First-principles data

compound & symmetry & case & functional & remark & result & measured \\
\hline
La$_{2}$Cu$_{3}$Al & P6$_{3}$/mmc & (10$\bar{1}$0) surface plane, 14.4 Å film & r2SCAN+SOC & - & computed bandgap energy 0.00 eV & - \\
NpIr2Si2 & Cmme & neutral Si vacancy (4-fold site), 30-atom cell & PBEsol & not the ground state & average DOS within approximately ±0.4 eV of the Fermi level 1.611 states/eV per atom; spin polarization P close to the Fermi level 68.97 %; total magnetization of the cell 19.95 Bohr magnetons; maximum atom-resolved spin moment 3.298 Bohr magnetons & - \\
zirconium(IV) selenide & R$\bar{3}$m & - & HSE06+D3 & - & lattice constant a 3.776 Å; unit cell dimension c 19.46 Å; mass density 5.166 g/cm³; average distance from each atom to its closest neighbor 2.683 Å; mean spacing of neighbouring layers 6.486 Å & ZrSe2 (P-3m1): density 5.47 g/cm³ \\
Au$_{4}$Sn$_{2}$Bi$_{3}$ & C2/m & (100) surface plane, 11.8 Å film & optB88-vdW & - & computed bandgap energy 0.00 eV & - \\
Ba2HoNbO6 & Fm-3m & - & PBEsol+SOC & - & maximum atom-resolved spin moment 3.718 Bohr magnetons; magnitude of the largest atomic orbital magnetic moment 3.058 Bohr magnetons & - \\
C15 TiCo$_{2}$ & - & Ge substitutional on Ti, 1 in 8 & HSE06 & - & substitution energy E$_{sub}$ -11.74 eV & - \\
La$_{2}$Au$_{4}$AgGa$_{3}$ & C222 & Si substitutional on Ga (4-fold site), 1 in 9 & PET-OMat-S (machine-learned potential) & - & substitution energy E$_{sub}$ 0.14 eV & - \\
Ag4Au4Sn & Imm2 & - & SCAN & doubtful: it includes the strain energy of another functional's geometry & formation energy referenced to the I4/mmm phases of Au$_{8}$Sn and Ag$_{8}$Sn -66.53 meV/atom & - \\
Pd$_{3}$Pt$_{2}$NiGe$_{3}$ & Pm & Si substitutional on Pt (4-fold site), 1 in 8 & r2SCAN+SOC & - & average DOS within approximately ±0.4 eV of the Fermi level 0.272 states/eV per atom & - \\
NbTe3 & P21/m & - & rev-vdW-DF2 & - & average DOS within approximately ±0.4 eV of the Fermi level 0.535 states/eV per atom & - \\
Zr$_{2}$NiAl$_{8}$ & P4/mmm & neutral Al vacancy (site 2 of 3), 33-atom cell & TM & - & average DOS within approximately ±0.4 eV of the Fermi level 0.355 states/eV per atom & - \\
ordered Sr$_{0.75}$Ca$_{0.25}$Al$_{2}$ & P3m1 & Na substitutional on Sr (next to 12 Al and 4 Sr), 1 in 9 & r²SCAN & - & average DOS within approximately ±0.4 eV of the Fermi level 0.440 states/eV per atom & - \\